Formula, Space group, Functional, Volume [Å³/atom]
CuPt-ordered GaInSb₂, R3m, PET-OMat-S (machine-learned potential), 33